Simulation summary

Calculations on Zr substituting for one Si atom in the outermost atomic layer of Si-terminated NiSi₂(111) with RPBE on rescaled rev-vdW-DF2 geometries (remark: the same calculation in rev-vdW-DF2 missed its lab check on pure metals) yield a Zr-for-Si substitution energy vs. solid zirconium and silicon of 0.25 eV and a segregation energy E_seg with respect to the same type of site at a depth of 4.6 Å (negative if this site is favoured) of 0.11 eV.

Calculations on substitutional B at a site 2.1 Å below the Mo(110) surface with RPBE on rescaled rev-vdW-DF2 geometries (remark: the same calculation in rev-vdW-DF2 missed its lab check on pure metals) yield a substitutional incorporation energy (B source: gaseous BH₃ minus 3/2 H₂, Mo sink: crystalline Mo) of 0.94 eV and a segregation energy E_seg with respect to the same type of site at a depth of 4.4 Å (negative if this site is favoured) of -0.11 eV.

With BEEF-vdW on rescaled rev-vdW-DF2 geometries, we obtain for the Si-terminated C54-TiSi₂(111) surface with one Si atom at 3.1 Å depth replaced by O (axes a < b < c, O relaxes off the site) (remark: the same calculation in rev-vdW-DF2 missed its lab check on pure metals; the clean surface is partly reconstructed) an O_Si defect formation energy with chemical potentials from gas-phase H₂O minus H₂ for O and the elemental solid for Si of 1.56 eV and a segregation energy E_seg with respect to the same type of site at a depth of 4.4 Å (negative if this site is favoured) of -0.31 eV.

Calculations on N in place of one Al atom 2.9 Å below the Al-terminated NiAl(100) surface (N relaxes off the site) with BEEF-vdW on rescaled rev-vdW-DF2 geometries (remark: the same calculation in rev-vdW-DF2 missed its lab check on pure metals; the clean slab may be magnetic; run without spin, though it may be magnetic; a host atom moved far off its site; metastable, as a structure with a displaced host atom lies lower) yield a substitutional incorporation energy (N source: gaseous NH₃ minus 3/2 H₂, Al sink: crystalline Al) of 3.27 eV.

Calculations on substitutional Ru at the Mo site 1.2 Å below the Si-terminated (10-11) surface of hexagonal MoSi₂ with BEEF-vdW on rescaled rev-vdW-DF2 geometries (remark: the same calculation in rev-vdW-DF2 missed its lab check on pure metals) yield a Ru-for-Mo substitution energy vs. solid ruthenium and molybdenum of -0.38 eV and a segregation energy E_seg with respect to the same type of site at a depth of 4.6 Å (negative if this site is favoured) of -0.54 eV.

With r2SCAN+rVV10 on rescaled rev-vdW-DF2 geometries, we obtain for Ni_Co in CoSi₂(111) (Si-terminated, site depth 3.8 Å) (remark: the same calculation in rev-vdW-DF2 missed its lab check on pure metals; the thin clean slab is slightly more stable with its upper planes slid) a substitution energy (Ni taken from ferromagnetic solid Ni, Co returned to ferromagnetic solid Co) of -0.21 eV.

Calculations on C_Ru in RuAl(100) (Al-terminated, site depth 1.3 Å) (C relaxes off the site) with rev-vdW-DF2 (remark: this method missed its lab check on pure metals) yield a substitutional defect formation energy (μ_C from gaseous CH₄ minus 2 H₂, μ_Ru from bulk solid Ru) of 3.85 eV and a segregation energy E_seg with respect to the same type of site at a depth of 4.3 Å (negative if this site is favoured) of -0.01 eV.

With rev-vdW-DF2, we obtain for a stepped Rh(211) slab with one Hf-for-Rh substitution in its topmost atomic plane (remark: this method missed its lab check on pure metals) a Hf-for-Rh substitution energy vs. solid hafnium and rhodium of -2.57 eV and a segregation energy E_seg with respect to the same type of site at a depth of 4.5 Å (negative if this site is favoured) of -0.31 eV.

Calculations on P-substituted IrSi(011) (Si-terminated, one Si → P, site depth 1.5 Å) (axes b < a < c) with rev-vdW-DF2 (remark: this method missed its lab check on pure metals) yield a substitutional incorporation energy (P source: gaseous PH₃ minus 3/2 H₂, Si sink: crystalline Si) of -0.10 eV and a segregation energy E_seg with respect to the same type of site at a depth of 4.5 Å (negative if this site is favoured) of -0.11 eV.

Calculations on Ti-substituted NbSi₂(10-12) (Si-terminated, one Si → Ti, site depth 1.9 Å) with BEEF-vdW on rescaled rev-vdW-DF2 geometries (remark: the same calculation in rev-vdW-DF2 missed its lab check on pure metals) yield a Ti-for-Si substitution energy vs. solid titanium and silicon of 1.02 eV and a segregation energy E_seg with respect to the same type of site at a depth of 4.1 Å (negative if this site is favoured) of 0.02 eV.

Calculations on substitutional Al at a site 3.0 Å below the Ru(10-10) surface with BEEF-vdW on rescaled rev-vdW-DF2 geometries (remark: the same calculation in rev-vdW-DF2 missed its lab check on pure metals) yield an Al-for-Ru substitution energy vs. solid aluminum and ruthenium of -0.68 eV and a segregation energy E_seg with respect to the same type of site at a depth of 4.6 Å (negative if this site is favoured) of 0.01 eV.

Calculations on S in place of one W atom in the top plane of the W(100) surface (S relaxes off the site) with BEEF-vdW on rescaled rev-vdW-DF2 geometries (remark: the same calculation in rev-vdW-DF2 missed its lab check on pure metals; metastable, as the impurity lies over 1 eV lower away from the site) yield a S_W defect formation energy with chemical potentials from gas-phase H₂S minus H₂ for S and the elemental solid for W of -1.84 eV and a segregation energy E_seg with respect to the same type of site at a depth of 4.6 Å (negative if this site is favoured) of -4.87 eV.

With r2SCAN+rVV10 on rescaled rev-vdW-DF2 geometries, we obtain for the Ni/Si-terminated NiSi(111) slab with As substituted for one of its top-layer Si atoms (axes b < a < c) (remark: the same calculation in rev-vdW-DF2 missed its lab check on pure metals) a substitutional incorporation energy (As source: gaseous AsH₃ minus 3/2 H₂, Si sink: crystalline Si) of -1.26 eV and a segregation energy E_seg with respect to the same type of site at a depth of 4.9 Å (negative if this site is favoured) of -1.30 eV.

With RPBE on r2SCAN geometries, we obtain for an Mg atom occupying an W site in amorphous W₂C (mean over sites) (remark: not checked against measurements; a learned potential made the glass) an energy of substitution with Mg and W chemical potentials taken from the bulk elements of 0.29 eV.

With BEEF-vdW on rescaled rev-vdW-DF2 geometries, we obtain for substitutional Ru at a site 3.8 Å below the Ir(100) surface (remark: the same calculation in rev-vdW-DF2 missed its lab check on pure metals; the real surface reconstructs, unlike this one) a Ru-for-Ir substitution energy vs. solid ruthenium and iridium of -0.10 eV.

With BEEF-vdW on rescaled rev-vdW-DF2 geometries, we obtain for substitutional Mo at a site 2.5 Å below the Cu(110) surface (remark: the same calculation in rev-vdW-DF2 missed its lab check on pure metals) a Mo-for-Cu substitution energy vs. solid molybdenum and copper of 1.76 eV and a segregation energy E_seg with respect to the same type of site at a depth of 3.7 Å (negative if this site is favoured) of 0.00 eV.

With PBEsol on r2SCAN geometries, we obtain for an Hg atom occupying an Pd site in amorphous Pd₇₈Cu₆Si₁₆ (mean over sites) (remark: not checked against measurements; a learned potential made the glass) an energy of substitution with Hg and Pd chemical potentials taken from the bulk elements of 0.40 eV.

With RPBE on rescaled rev-vdW-DF2 geometries, we obtain for Ag substituting for one Si atom in the outermost atomic layer of Si-terminated Mo₃Si(110) (remark: the same calculation in rev-vdW-DF2 missed its lab check on pure metals) an Ag-for-Si substitution energy vs. solid silver and silicon of 1.63 eV and a segregation energy E_seg with respect to the same type of site at a depth of 3.2 Å (negative if this site is favoured) of -1.01 eV.

Calculations on substitutional Zn at the Si site 4.2 Å below the Ru/Si-terminated CsCl-type RuSi(110) surface with BEEF-vdW on rescaled rev-vdW-DF2 geometries (remark: the same calculation in rev-vdW-DF2 missed its lab check on pure metals) yield a Zn-for-Si substitution energy vs. solid zinc and silicon of 0.74 eV.

Calculations on Ru_Ti in Al₃Ti(110) (Al-terminated, site depth 1.3 Å) with RPBE on rescaled rev-vdW-DF2 geometries (remark: the same calculation in rev-vdW-DF2 missed its lab check on pure metals) yield a Ru-for-Ti substitution energy vs. solid ruthenium and titanium of -0.17 eV and a segregation energy E_seg with respect to the same type of site at a depth of 4.0 Å (negative if this site is favoured) of 0.01 eV.

Calculations on substitutional Ag at the Rh site 4.3 Å below the Al/Rh-terminated RhAl(110) surface with r2SCAN+rVV10 on rescaled rev-vdW-DF2 geometries (remark: the same calculation in rev-vdW-DF2 missed its lab check on pure metals) yield an Ag-for-Rh substitution energy vs. solid silver and rhodium of 2.73 eV.

With RPBE on rescaled rev-vdW-DF2 geometries, we obtain for a single substitutional Mo impurity in the surface plane of Ti(0001) (remark: the same calculation in rev-vdW-DF2 missed its lab check on pure metals; magnetic, but relaxed without spin) a Mo-for-Ti substitution energy vs. solid molybdenum and titanium of 0.22 eV.

With PBEsol on r2SCAN geometries, we obtain for an Mo atom occupying an Ru site in amorphous Ru₇₀Ta₃₀ (mean over sites) (remark: not checked against measurements; a learned potential made the glass) an energy of substitution with Mo and Ru chemical potentials taken from the bulk elements of 0.30 eV.

Calculations on Al in place of one Si atom 5.4 Å below the Sc-terminated ScSi(010) surface (axes c < a < b) with rev-vdW-DF2 (remark: this method missed its lab check on pure metals; run without spin, though it may be magnetic) yield an Al-for-Si substitution energy vs. solid aluminum and silicon of 0.91 eV.

With RPBE on r2SCAN geometries, we obtain for La on Ti's site in amorphous TiN (mean over sites) (remark: not checked against measurements; a learned potential made the glass) an energy of substitution with La and Ti chemical potentials taken from the bulk elements of 1.61 eV.

Calculations on substitutional C at a site 4.6 Å below the Ta(110) surface (C relaxes off the site) with BEEF-vdW on rescaled rev-vdW-DF2 geometries (remark: the same calculation in rev-vdW-DF2 missed its lab check on pure metals) yield a substitutional defect formation energy (μ_C from gaseous CH₄ minus 2 H₂, μ_Ta from bulk solid Ta) of 3.10 eV.

Calculations on Pt in place of one Cu atom 1.0 Å below the Al-terminated θ-CuAl2(001) surface with rev-vdW-DF2 (remark: this method missed its lab check on pure metals) yield a Pt-for-Cu substitution energy vs. solid platinum and copper of -2.03 eV and a segregation energy E_seg with respect to the same type of site at a depth of 3.5 Å (negative if this site is favoured) of -0.21 eV.

With r2SCAN+rVV10 on rescaled rev-vdW-DF2 geometries, we obtain for substitutional B at the Ti site 5.1 Å below the Si/Ti-terminated Ti₅Si₃(0001) surface (B relaxes off the site) (remark: the same calculation in rev-vdW-DF2 missed its lab check on pure metals; the slab may have a lower magnetic state) a substitutional incorporation energy (B source: gaseous BH₃ minus 3/2 H₂, Ti sink: crystalline Ti) of 2.32 eV.

With rev-vdW-DF2, we obtain for a single substitutional I impurity in the surface plane of Pt(111) (I relaxes off the site) (remark: this method missed its lab check on pure metals) an incorporation energy of I in place of Pt (I supplied by gaseous HI minus ½ H₂, displaced atom going to crystalline Pt) of -0.98 eV and a segregation energy E_seg with respect to the same type of site at a depth of 4.6 Å (negative if this site is favoured) of -2.93 eV.

Calculations on W in place of one Ta atom 1.2 Å below the Si-terminated TaSi2(10-12) surface with RPBE on rescaled rev-vdW-DF2 geometries (remark: the same calculation in rev-vdW-DF2 missed its lab check on pure metals) yield a W-for-Ta substitution energy vs. solid tungsten and tantalum of 0.56 eV and a segregation energy E_seg with respect to the same type of site at a depth of 4.2 Å (negative if this site is favoured) of -0.02 eV.

With RPBE on rescaled rev-vdW-DF2 geometries, we obtain for the Co/Si-terminated CoSi(100) slab with Mo substituted for one of its top-layer Si atoms (remark: the same calculation in rev-vdW-DF2 missed its lab check on pure metals; the clean slab may be magnetic) a Mo-for-Si substitution energy vs. solid molybdenum and silicon of 1.88 eV.

With rev-vdW-DF2, we obtain for platinum substituted for one silicon atom 1.4 Å beneath the silicon-terminated (011) surface of RhSi with the MnP-type structure (axes b < a < c, Pt relaxes off the site) (remark: this method missed its lab check on pure metals) a Pt-for-Si substitution energy vs. solid platinum and silicon of 2.55 eV and a segregation energy E_seg with respect to the same type of site at a depth of 4.2 Å (negative if this site is favoured) of -0.47 eV.